Crystal	Case	Functional	Remark	Surface stress along the 7.55 Å cell edge (tensile positive) [N/m]	τ⊥ (surface stress normal to the 7.55 Å cell edge, tension positive) [N/m]	Absolute in-plane shear surface stress parallel to the 7.55 Å cell edge [N/m]
self-supporting (100)-cut sheet of tetragonal anatase (I41/amd) TiO2 made up of 8 layers of cations	2×1 slab, coverage of 4 H2O per 72 Å² on each face	r²SCAN+rVV10	not checked against measurements	0.83	1.01	0.16